Calculated properties

Compound; Space group; Case; Theory; Remark; Result
zincite (zinc oxide); -; Cu(Zn)–V(O) pair, net charge +2, electron spin 1/2, roughly Cs local symmetry; HSE06; -; "integrated spin density summed over all Cu sites 0.73 electrons; integrated spin density summed over all O sites 0.26 electrons; integrated spin density summed over all Zn sites 0.01 electrons"
cubic indium(III) oxide; -; Al(In)–N(O) pair, lowest-energy configuration for each charge state; r2SCAN; not checked against measurements; "relaxation volume at charge +2, Fermi level at the top of the valence band -1.7 Å3; relaxation volume in charge state +2 with the Fermi level at the conduction band minimum 9.1 Å3"
elementary step SiIOH* + * → OH* + SiI* on tetragonal MoSi2(112) with Si termination; -; -; harmonic transition-state theory on r2SCAN+rVV10//rev-vdW-DF2; "the same calculation in rev-vdW-DF2 missed its lab check on barriers; no saddle, as the path falls straight to the products; further bonds break past the saddle"; "log10 k_fwd (s⁻¹) at 200 °C 10.6; log10 k_fwd (s⁻¹) at 300 °C 10.9; log10 k_fwd (s⁻¹) at 400 °C 11.2"
AlH(CH3)I/Al3Sc(111) with mixed Al/Sc termination; -; -; RPBE//rev-vdW-DF2; "the same calculation in rev-vdW-DF2 missed its lab check; some starts fell apart, so it may be short-lived"; "adsorption energy E_ads (negative = bound) -1.12 eV; formation energy ΔEf with respect to solid aluminum and gaseous CH4, HI and H2 -1.01 eV"
free-standing ZrO2 slab (parent phase: polar orthorhombic Pca21, orientation: (111), cation layers: 8); -; without surface passivation, polar axis along [001]; r2SCAN on r2SCAN+rVV10 geometries; "not checked against measurements; includes the effect of the field from its faces' net charge"; "surface excess energy per unit area relative to the parent crystal, averaged over both sides 1.432 J/m2; E − E(bulk monoclinic P21/c) 305.5 meV per cation"
Ir; Fm-3m; S on Ir's site at the top of the slip by 1/6[11-2] on (111); PBEsol on r2SCAN geometries; "not checked against measurements; a lower structure may be missing"; segregation energy at the site closest to the fault plane (negative = bound) -0.545 eV
breakup of the free SiCl3(O2CH)⁻ ion into separated SiCl3 and O2CH⁻ fragments; -; -; ωB97M-V//ωB97X-D3(BJ); not checked against measurements; reaction energy for dissociation at 0 K 2.36 eV
additional F atom in a-WSi2; -; in one cell, at the highest saddle of the easiest endless path, with nearby atoms Si 1.70, W 2.15, Si 2.49 Å away, without zero-point energy; RPBE on rescaled r2SCAN geometries; "not checked against measurements; an unconverged hop may be higher; for H in metallic glasses such barriers are mostly above the measured ones; a learned potential made the glass"; permeation activation energy EP per atom with respect to F2 gas 0.12 eV
halfway point of 1/6[11-2] slip on the (111) plane in random fcc Cu0.917Ag0.083; -; segregation not included; r2SCAN; not checked against measurements; GSFE 160 mJ/m²
amorphous HfSiO4; -; reaction Hf-O + HCl → Hf-Cl + H-O of one molecule with one Hf-O bond, at one 2.11 Å bond picked as typical, with the attacked Hf bonded to 6 O, and the leaving O to 1 Si and 2 Hf at angles of 92° and 135° to the bond; PBE0-D3(BJ) on r2SCAN+rVV10 geometries; "barely checked against measurements; a learned potential made the glass; probably about 0.2 eV too low, to judge by coupled cluster on molecules; the search is unsure in glasses with a metal; the attacked bond doesn't fully break"; "TS energy (relative to the isolated molecule and bare glass) 1.04 eV; transition-state energy above the molecule's lowest state beside the bond 0.06 eV"
Pca2₁ ZrO2 with 3.12% Ca on cation sites, compensated by vacancies on 1.56% of O sites; -; single-domain (111) epitaxial film at -3% in-plane biaxial strain, single Zr31CaO63 SQS, 1 ∥ long axis, 3 ∥ polarization defined relative to the fluorite phase; r2SCAN+rVV10; not checked against measurements; out-of-plane d33,f of a substrate-clamped film -6.57 pm/V
3-layer stack of α-In2Se3 (fourfold side down) in AbBcA BcCaB CaAbC stacking; -; stacking listed bottom to top, anions in uppercase; r2SCAN+rVV10; rough, as the gap is nearly or fully closed; "vertical distance between the adjacent surface atomic planes of layers 1 and 2, counted from the bottom 3.058 angstrom; vertical distance between the adjacent surface atomic planes of layers 2 and 3, counted from the bottom 3.057 angstrom"
orthorhombic YRuSi; No. 62; r2SCAN-relaxed structure, b < a < c; r2SCAN+SOC + Boltzmann transport with a constant mean free path; not checked against measurements; "three-axis-averaged transverse orbital Δρ/ρ(0) at Bℓ = 100 T nm (ℓ the mean free path) 1.8 %; three-axis-averaged transverse orbital Δρ/ρ(0) at Bℓ = 1000 T nm (ℓ the mean free path) 50 %; longitudinal orbital magnetoresistance Δρ/ρ at Bℓ = 100 T nm, averaged over three axes 0.56 %; longitudinal orbital magnetoresistance Δρ/ρ at Bℓ = 1000 T nm, averaged over three axes 12 %"
gaseous MoMeCl3⁺; -; doublet, cation of: trichloro(methyl)molybdenum; ωB97X-D3(BJ); -; "Hirshfeld charge q(Mo) 0.80 e; methyl ligand charge (Hirshfeld) 0.09 e; minimum Hirshfeld charge on a single Cl atom 0.03 e; most positive chlorine Hirshfeld atomic charge 0.06 e; Hirshfeld spin population on the Mo atom 0.78; Hirshfeld spin population of the methyl group 0.03"
diamond cubic silicon; No. 227; Ir(i) center, spin state with total moment 1 μB for defect charge 0 and 0 μB for defect charge -1; HSE06; such energies were too low in their lab check; "vertical PL energy, conduction band electron captured by the defect at q = 0 0.31 eV; vertical optical ionization energy, electron to the conduction band, initial charge state -1 0.70 eV; vertical emission energy for radiative capture of a hole by the defect in charge state -1 0.44 eV; optical ionization energy (vertical) for hole detrapping from charge 0 0.83 eV"
the reaction Ru(cymene)(chd)* → Ru(chd)* + cymene* on Ru(0001) precovered with 10.1 H per nm²; -; 1.59 nm² cell, chd: 1,3-cyclohexadiene, cymene: p-cymene; RPBE//rev-vdW-DF2; "the search may have missed a lower arrangement of the layer; the path may rise further; only an estimate, as no saddle converged; the reactant is unbound in this method, so this means little"; activation barrier relative to the adsorbed reactant 0.99 eV